Within DFT (r2SCAN), La₆Zn₂Ga [Fmmm] is found to have a calculated band gap of 0.00 eV.
Within DFT (r2SCAN), ZrRhPtZn [I-4m2] is found to have a real part of the relative permittivity at 633 nm of 8.2 and an optical dielectric constant (imaginary part, 633 nm) of 24.
Within r2SCAN shifted to the HSE06 gap, Na2Rh2NpS6 [C2/m] is found to have a calculated absorption threshold measured from the band-gap energy of 0.35 eV, an optical absorption edge at 10 μm⁻¹ (direct transitions only) of 2.83 eV, an absorption coefficient at 589 nm from direct transitions of 0.00 per μm and a η_max of an ideal 0.5 μm thick solar cell (direct transitions only) of 13.3 %.
Ti₃TeI₄Br₃ [P3m1] was studied in r2SCAN+U+rVV10, where its NN Ti–Br separation equals 2.62 Å, its NN Ti–Te separation equals 2.77 Å and its NN Ti–I separation equals 2.82 Å.
Within DFT (r2SCAN), LaPd₄Pt₂ [I4/mmm] is found to have a hyperbolic window width of 0.00 eV and a mean interband ε″ (800–2500 nm) of 32.
IrCuGaAl [Cmme] was studied in DFT (r2SCAN), where its volume-normalized absorption cross section of a small nanosphere in water (400–700 nm) equals 8.7 μm²/μm³ and its volume-normalized absorption cross section of a small nanosphere in water (700–1350 nm) equals 1.6 μm²/μm³.
Sc₂Mo₃Si₄ [P2₁/c] was studied in DFT (r2SCAN), where its per-atom electron population of the occupied Sc(3d) states equals 2.0, its band center ε_3d − EF of occupied Sc states equals -2.48 eV, its per-atom electron population of the occupied Mo(4d) states equals 5.5, its band center ε_4d − EF of occupied Mo states equals -2.81 eV, its per-atom electron population of the occupied Si(3p) states equals 2.9 and its band center ε_3p − EF of occupied Si states equals -3.82 eV.
CaHPO₃·H₂O [P2₁/c] was studied in r2SCAN+rVV10, where its CB effective mass mn* within the layers equals 1.5 m0, its electron DOS mass mde equals 2.3 m0, its effective density of states in the conduction band at 300 K equals 8.7e+19 per cm³, its energy separation to the next conduction band equals 0.18 eV, its hole effective mass equals 9.8 m0 and its in-plane hole effective mass equals 7.5 m0.
Within DFT (r2SCAN), Fe₂MnGe [P4/mmm] is found to have a modulus of rigidity of 78.8 GPa, a Young modulus of 204 GPa, a Poisson's ratio of 0.30, a mass per unit volume of 8.09 g/cm^3, a hydrostatic bulk modulus of 166 GPa and a universal elastic anisotropy (AU) of 1.3.
Ca₂TiPt₃Ge₄ [P-4m2] was studied in DFT (r2SCAN), where its Fermi-level density of states equals 0.41 per eV per atom.
CsLiTlBr₃ [P2₁/m] was studied in r2SCAN+rVV10, where its electron DOS mass mde equals 0.93 m0, its effective density of states in the conduction band at 300 K equals 2.2e+19 per cm³, its energy separation to the next conduction band equals 0.49 eV, its hole effective mass equals 5.5 m0, its density of states effective mass of holes equals 6.8 m0 and its effective density of states for holes at T = 300 K equals 4.4e+20 per cm³.
Within DFT (r2SCAN), the 193Ir Mössbauer spectrum of Y6Ir2Sn [Immm] is found to have an average isomer shift relative to Ir metal of 2.24 mm/s.